DFT results

rhombohedral AgBiS2 (R-3m) | GLLB-SC | m_h* (harmonic average over directions): 0.293 m0
stishovite (SiO2), at 8 GPa | r²SCAN | m_h* (harmonic average over directions): 1.202 m0
cristobalite-type BAsO4 | mBJ (remark: doubtful) | m_h* (harmonic average over directions): 2.857 m0
MgO, +1.6% uniaxial strain along [001], other dimensions held | PBE | m_h* (harmonic average over directions): 0.855 m0
ZnTe (F-43m), -0.5% biaxial strain in the (001) plane | LDA | m_h* (harmonic average over directions): 0.182 m0 | energy difference ΔE with respect to the unstrained lattice: 0.316 meV atom⁻¹ | average in-plane stress (σ_xx + σ_yy)/2 (tensile > 0): -0.369 GPa [expt.: unstrained ZnTe (F-43m): hole mass 0.6 m_e (300 K)]
alpha-GeTe | PBE | m_h* (harmonic average over directions): 0.211 m0 [expt.: hole mass 0.3 m_e (2e+20 carriers per cm³, density-of-states)]
zincblende BeSe (F-43m) | PBEsol | m_h* (harmonic average over directions): 0.351 m0 | polycrystalline shear modulus in the Voigt-Reuss-Hill approximation: 53.67 GPa | Hill-averaged Young's modulus: 131.4 GPa | C11: 130.9 GPa | C12: 53.79 GPa
cubic Na3Sb (Fm-3m) | MS2 | m_h* (harmonic average over directions): 0.260 m0
trigonal YScGaN3 (P3m1) | mBJ | m_h* (harmonic average over directions): 0.853 m0
trigonal ZnSiN2 (P3m1), +2% biaxial strain in the (0001) plane | PBEsol+U | m_h* (harmonic average over directions): 0.688 m0 | energy difference ΔE with respect to the unstrained lattice: 9.996 meV atom⁻¹ | average in-plane stress (σ_xx + σ_yy)/2 (tensile > 0): 8.031 GPa
rock-salt BaS (Fm-3m) | PBE+D3 | m_h* (harmonic average over directions): 0.555 m0
InP, +2.4% uniaxial strain along [110] | PBEsol | m_h* (harmonic average over directions): 0.100 m0 | polycrystalline shear modulus in the Voigt-Reuss-Hill approximation: 32.14 GPa | Hill-averaged Young's modulus: 82.55 GPa | energy difference ΔE with respect to the unstrained lattice: 3.708 meV atom⁻¹ | uniaxial normal stress (compression negative): 2.009 GPa [expt.: unstrained InP (F-43m): hole mass 0.4 m_e (averaged), shear modulus 34 GPa, Young's modulus 86 GPa]